{"formula": "O vacancy near the interface of SiO2 on Si3N4", "case": "a-SiO2 side, 1.4 Å from interface 2, site with 2 Si nearest neighbors", "xc": "HISS", "remark": "one site in one model; the defect moves or rebonds away from this site; the same calculation in HSE06 missed its lab check", "trap energy E_T − E_V for the +2/0 transition, with respect to the a-Si3N4 valence band [eV]": 0.83}